Simulation summary

Task: estimate the PBEsol ΔSCF on r2SCAN+rVV10 geometries result for a surface Mo atom (bonded to O and 9 Mo, and to N and F of the adsorbate; 1.0 Å below the adsorbate-free surface's top heavy atom) beside reacted NF3 (split into N (on Mo) and 3 × F (on Mo)) on Mo(110) slab with a p(2×1) array of O adatoms in threefold-coordinated hollows (½ monolayer) (surface coverage 0.89 nm⁻²) (remark: its lab check passed, but had no case like this; other products may be lower).
Answer: binding energy of the Mo 3d5/2 photoemission line (zero at the Fermi level, calibrated using one measured line) 228.38 eV and XPS chemical shift of Mo 3d5/2 from the substrate component 0.48 eV